Simulation summary

Zn2Cu4Hf3 (C2/m) by r2SCAN → mean Bader charge on hafnium atoms 1.34 e, mean Bader charge on copper atoms -0.75 e, mean Bader charge on zinc atoms -0.51 e